{"formula": "TlGa3O6", "sg": "Pna2_1, no. 33", "xc": "an estimate of the branch point (r2SCAN+rVV10)", "branch-point energy relative to the valence band maximum [eV]": 2.87}
{"formula": "MgIn2F4", "sg": "P4_2/mbc, no. 135", "xc": "an estimate of the branch point (r2SCAN+rVV10)", "branch-point energy relative to the valence band maximum [eV]": 0.35}
{"formula": "Ba3Cd2As2F4", "sg": "I4/mmm", "xc": "an estimate of the branch point (r2SCAN+rVV10)", "branch-point energy relative to the valence band maximum [eV]": -0.26}
{"formula": "tellurium trioxide", "sg": "P4_2/mnm, no. 136", "xc": "an estimate of the branch point (r2SCAN+rVV10)", "branch-point energy relative to the valence band maximum [eV]": 2.50}
{"formula": "PbGa4O8", "sg": "C2/m, no. 12", "xc": "an estimate of the branch point (r2SCAN+rVV10)", "branch-point energy relative to the valence band maximum [eV]": 2.90}
{"formula": "AlTe2Br4", "sg": "I4/mmm, no. 139", "xc": "an estimate of the branch point (r2SCAN+rVV10)", "branch-point energy relative to the valence band maximum [eV]": 1.58}
{"formula": "Hg7CdInGa15O32", "sg": "R3m", "xc": "an estimate of the branch point (r2SCAN+rVV10)", "branch-point energy relative to the valence band maximum [eV]": 2.52}
{"formula": "MgIn2SnN4", "sg": "Pmn21", "xc": "an estimate of the branch point (r2SCAN)", "branch-point energy relative to the valence band maximum [eV]": 1.63}
{"formula": "MgHgTe2", "sg": "I-42d", "xc": "an estimate of the branch point (r2SCAN+rVV10)", "branch-point energy relative to the valence band maximum [eV]": 0.98}
{"formula": "Tl2Cd5Te3F6", "sg": "I-4m2", "xc": "an estimate of the branch point (r2SCAN+rVV10)", "branch-point energy relative to the valence band maximum [eV]": 0.68}
{"formula": "BiMgCdInO6", "sg": "R3, no. 146", "xc": "an estimate of the branch point (r2SCAN)", "branch-point energy relative to the valence band maximum [eV]": 2.76}
{"formula": "InSn2ON3", "sg": "R-3m, no. 166", "xc": "an estimate of the branch point (r2SCAN)", "branch-point energy relative to the valence band maximum [eV]": 1.42}
{"formula": "ZnIn2SnO6", "sg": "Ibca, no. 73", "xc": "an estimate of the branch point (r2SCAN)", "branch-point energy relative to the valence band maximum [eV]": 2.50}
{"formula": "PbGe7O16", "sg": "Cmmm, no. 65", "xc": "an estimate of the branch point (r2SCAN)", "branch-point energy relative to the valence band maximum [eV]": 2.58}
{"formula": "Bi2GeO5", "sg": "Cmc2_1, no. 36", "xc": "an estimate of the branch point (r2SCAN)", "branch-point energy relative to the valence band maximum [eV]": 1.91}
{"formula": "Tl3Cd8In2Te5F11", "sg": "P-4m2, no. 115", "xc": "an estimate of the branch point (r2SCAN+rVV10)", "branch-point energy relative to the valence band maximum [eV]": 0.05}
{"formula": "Ba2CdSiF2", "sg": "P6_3/mmc, no. 194", "xc": "an estimate of the branch point (r2SCAN+rVV10)", "branch-point energy relative to the valence band maximum [eV]": -1.42}
{"formula": "Cd6OS5", "sg": "P-4m2, no. 115", "xc": "an estimate of the branch point (r2SCAN+rVV10)", "branch-point energy relative to the valence band maximum [eV]": 1.53}
{"formula": "diamond-cubic germanium", "sg": "Fd-3m, no. 227", "xc": "an estimate of the branch point (r2SCAN)", "branch-point energy relative to the valence band maximum [eV]": -0.32}
{"formula": "Tl2ZnSnO6", "sg": "Ibca", "xc": "an estimate of the branch point (r2SCAN)", "branch-point energy relative to the valence band maximum [eV]": 2.10}